Simulation summary

vdW-DF-C09 predicts that trigonal Ge2V2Te5 (P-3m1) (P-3m1 ordered phase, 43% dissimilar pairs) has a maximum atom-resolved spin moment of 2.459 μ_B.
DFT-PBE predicts that NaAlAsI (Fmmm) (-0.5% biaxial strain in the (010) plane) has an elastic strain energy of 0.331 meV/atom and an average in-plane stress (tensile positive) of -0.267 GPa.
DFT (LDA) gives Si (Ia-3) a lowest ω_opt(Γ) (< 0 if imaginary) of 160.3 cm^-1.
DFT-PBE gives trigonal GeSi11 (P3m1) a calculated band gap E_g of 0.36 eV.
DFT-PBEsol predicts that YScAl2O6 (R3) has a V/N of 10.6 Å3/atom.
DFT-PBEsol predicts that rhombohedral Ta5C2N3 (R-3m) (at p = 8 GPa) has a V/N of 10.5 Å3/atom.
DFT-PBEsol gives rhombohedral InGaMgO4 (R3m) (+1.5% biaxial strain parallel to (0001)) a static relative permittivity of 10.1.
DFT-PBEsol gives Fe3Co5 (Pmm2) (+1.6% biaxial strain in the (010) plane, other dimensions held) (remark: doubtful) a density of states within about 0.2 eV of the Fermi energy of 1.615 states/eV per atom, a spin polarization near E_F of 14.18 %, a maximum atom-resolved spin moment of 1.876 μ_B, an elastic strain energy of 6.559 meV/atom and an average in-plane stress (tensile positive) of 6.612 GPa.